Calculated properties

Compound  Case  Functional  Average formation energy per adsorbate at a coverage of 1.1 nm⁻², relative to gas-phase H2 [eV]  Average formation energy per adsorbate at a coverage of 4.3 nm⁻², relative to gas-phase H2 [eV]  Average formation energy per adsorbate at a coverage of 7.6 nm⁻², relative to gas-phase H2 [eV]  Average formation energy per adsorbate at a coverage of 9.7 nm⁻², relative to gas-phase H2 [eV]  Average formation energy per adsorbate at a coverage of 11.9 nm⁻², relative to gas-phase H2 [eV]  Average formation energy per adsorbate at a coverage of 15.1 nm⁻², relative to gas-phase H2 [eV]
H/Ru(10-11) adlayer system with atomic H  in-plane cell area 0.93 nm²  RPBE//rev-vdW-DF2  -0.53  -0.52  -0.48  -0.47  -0.45  -0.42